KNb2O4 in Pmm2 | r²SCAN | energy of formation -2.59 eV/atom
CuCr$_{2}$Te$_{2}$SeCl in Ima2 | r²SCAN | calculated band gap 0.00 eV
V$_{4}$Al in I4/mmm | r²SCAN | energy of formation -0.16 eV/atom
Pt4B3 in C2/m | r²SCAN | volume 11.9 Å³/atom
Rb$_{3}$CuCl$_{5}$ in P-1 | r2SCAN+rVV10 (remark: the magnetic order is undecided) | largest atomic moment 0.57 μB | magnetisation 0.05 T | lead of parallel spins over the best other order 0.0 meV per magnetic atom
KPaO3 in Pm-3m | r²SCAN | energy of formation -3.37 eV/atom
Sc3VH11 in P4/mmm | r²SCAN | net moment 0.00 μB/atom
barium metasilicate in Pnma | HSE06 | calculated band gap 5.93 eV